Computed values

1. TiNi2P2 (space group P-3m1): PBEsol+DMFT maximum dynamically screened moment of a d shell in the paramagnetic state 0.088 μB, maximum short-time (τ = 0) d-shell moment 1.586 μB, quasiparticle mass renormalization 1.236
2. Ti3GaC (space group Pm-3m): PBEsol+DMFT maximum dynamically screened moment of a d shell in the paramagnetic state 0.129 μB, maximum short-time (τ = 0) d-shell moment 1.598 μB, quasiparticle mass renormalization 1.204